Simulation summary

At the PBEsol ΔSCF on r2SCAN+rVV10 geometries level, an F atom (bonded to Si; accepting an H bond from O) of intact adsorbed SiF2 on amorphous HfO2 with 6.7 OH per nm² (coverage 0.84 per nm²) (remark: its lab check passed, but had no case like this; one small patch, and a learned potential made the glass) shows a F 1s core-level binding energy (CLBE, from the surface's pre-adsorption vacuum level, aligned to one measured peak) of 690.34 eV. According to RPBE//rev-vdW-DF2, the reaction SiBrCl3* → SiBrCl2* + Cl* on Si-terminated ZrSi2(021) (axes c < a < b) (remark: DFT didn't follow the whole path) has an energy of the activated complex relative to the reactant in the gas phase of 0.87 eV. According to r2SCAN meta-GGA, Tc on Ga's site in CuAu-I ordered InGaAs2 (In and Ga in alternate (001) planes (the real alloy is mostly random), charge 0, atom: As with 1 Tc at 2.40 Å, 1 Ga at 2.50 Å and 2 In at 2.65 Å, 2.4 Å from the defect) has a net Bader charge on As in the ground state of -0.59 e and a shift in the QTAIM atomic charge of As from its value in the defect-free crystal of 0.10 e. At the PBEsol on HSE06 geometries level, W on In's site with added H (charge +4; 7.1 Å into the amorphous In3GaZn2O8 from the interface; nearest its centre are O at 0.9 Å, W at 1.5 Å and H at 1.5 Å) in a stack of amorphous Al2O3/amorphous In3GaZn2O8 heterostructure (remark: atoms' shifts narrowly missed their lab check; one small model of the interface; includes a wider rearrangement of the stack) shows a defect-induced In 3d core-level binding-energy shift without final-state effects, for an individual atom 3.5 Å from the defect centre of 0.87 eV, a defect-induced Zn 2p core-level binding-energy shift without final-state effects, for an individual atom 3.9 Å from the defect centre of 0.98 eV, a defect-induced O 1s core-level binding-energy shift without final-state effects, for an individual atom 4.0 Å from the defect centre of 0.80 eV, a defect-induced In 3d core-level binding-energy shift without final-state effects, for an individual atom 4.0 Å from the defect centre of 1.12 eV and a defect-induced O 1s core-level binding-energy shift without final-state effects, for an individual atom 4.6 Å from the defect centre of 1.16 eV.